{"formula": "Nb-Pd-Pt compound NbPd4Pt4", "sg": "I4/mmm", "xc": "MS2", "cell volume per atom [A^3/atom]": 14.9}